Simulation summary

AlRh (space group Pm-3m), Ni substituting for Rh (Ni_Rh) by DFT (r2SCAN) (remark: not checked against measurements) → dissolution energy of Ni with elemental bulk Ni and Rh as reference states 1.34 eV
amorphous oxide of Ga and Zn in the atomic ratio 2:1, Ga atom (neighbours O at 1.86, 1.87 and 1.87 Å; nearest metal Ga at 2.75 Å; 1.97 Å from the defect) with the most spin in its sphere at an O vacancy holding one H (charge 0; as H on metal; the missing O was bonded to 3 Ga; nearest metals Ga at 1.7 Å, Ga at 2.0 Å, Ga at 2.0 Å, Zn at 3.5 Å and Ga at 3.5 Å) by LAK on r2SCAN geometries (remark: not checked against measurements; a learned potential made the glass; the isotropic part lacks core polarization; this form is never the stable one in HSE06) → a_iso for ⁶⁹Ga 2318 MHz, smallest-magnitude ⁶⁹Ga A-tensor principal value 2248 MHz, intermediate-magnitude principal component of the gallium-69 hyperfine interaction 2252 MHz, ⁶⁹Ga HFC tensor principal value of greatest magnitude 2455 MHz
amorphous InGaZnO_x (In/Ga/Zn molar ratio 1/2/1), Ga atom (bonded to 5 O; to 4 O without the defect; 3.60 Å from the defect) at an O vacancy holding two H (charge 0; as two H on metals; the missing O was bonded to 2 Ga and 1 Zn; nearest metals Ga at 1.7 Å, Zn at 2.6 Å, Ga at 2.6 Å, Ga at 3.1 Å and Ga at 3.1 Å) by DFT (r2SCAN) (remark: such values missed their lab check; a learned potential made the glass; includes a lasting rearrangement of the glass; the sign means little, as η is near 1) → ⁷¹Ga quadrupole coupling constant (C_Q) -11.2 MHz, EFG asymmetry parameter η 0.96
Zn2SnO4 (space group P4122), Pd on Sn's site by DD-RSH-CAM → lower end of the stable charge-state range -2 e
gaseous Ir(dmae), name: (2-dimethylaminoethoxo)iridium by CCSD(T)//ωB97X-D3(BJ) (remark: not checked against measurements; a ground state's spin is unsure) → AEA 0.56 eV, E(neutral) − E(anion) at the anion's equilibrium geometry 1.10 eV
alpha-quartz O2Si (space group P3221), complex formed by Na in an interstitial position and Sn substituting for Si (Na_i–Sn_Si), charge 0, spin 1/2, about C1 symmetry, nucleus: O with 1 Si at 1.59 Å, 1 Sn at 2.03 Å and 1 Na at 2.34 Å, 2.03 Å from the atom with the most spin by hybrid DFT (HSE06) → integrated p spin density inside the atomic PAW sphere 0.015 electrons
Al(CH3CH(CH2)CH3)3(ads) + CuCl(ads) → Al(CH3CH(CH2)CH3)3Cl(ads) + Cu(ads) on θ-CuAl2(101) with mixed Al/Cu termination by harmonic transition-state theory on rev-vdW-DF2 (remark: this method missed its lab check on barriers; only an estimate, as no saddle converged) → lg(k_f/s⁻¹) at 200 °C, site-normalised, unit coverages 6.3, lg(k_f/s⁻¹) at 300 °C, site-normalised, unit coverages 7.3, lg(k_f/s⁻¹) at 400 °C, site-normalised, unit coverages 8.0, log10 k_b (s⁻¹ per site, unit coverages) at 300 °C 8.4
C (space group Fd-3m), Ge on C's site next to N on C's site, charge 0, spin 1/2, about Cs symmetry, nucleus: C with 4 C at 1.53 to 1.55 Å, 2.35 Å from the atom with the most spin by hybrid DFT (HSE06) → ¹³C Fermi contact term a 22.5 MHz, dipolar ¹³C hyperfine coupling constant T (A∥ = a_iso + 2T) 1.95 MHz, spin-up minus spin-down electron count in the atom's Voronoi cell 0.019 electrons, s-orbital spin population in the atom's PAW sphere 0.003 electrons, integrated p spin density inside the atomic PAW sphere 0.008 electrons